RhFeSr₂O₆ [Fm3̄m] by r2SCAN+U -> states at the Fermi level 0.26 per eV per atom